Computed values

formula	space group	theory	remark	mean atomic volume [Å³ per atom]
tetragonal LaIrGe<sub>3</sub>	I4mm, No. 107	r²SCAN	-	20.0
triclinic Sb<sub>4</sub>SeS<sub>2</sub>Te<sub>3</sub>	P1, No. 1	PET-OMAD-S+D3(BJ) (machine-learned potential)	-	26.4
monoclinic ordered InSe<sub>0.25</sub>S<sub>0.75</sub>	Pm, No. 6	PET-OMAD-S (machine-learned potential)	doubtful: it relaxed to a cell whose proportions differ from the given one's by over 8%	23.8
LuNbO4	P2/c	PBE	-	11.8
Cd3ZnHgSeTe4	C222	r²SCAN	-	32.6
orthorhombic ordered Hf<sub>0.5</sub>Zr<sub>0.5</sub>O<sub>2</sub>	Pban, No. 50	PBE	-	11.3
Sn3SiGe4	P-43m	GFN1-xTB (tight binding)	-	26.7
2H-GaSb	-	PBEsol	-	28.5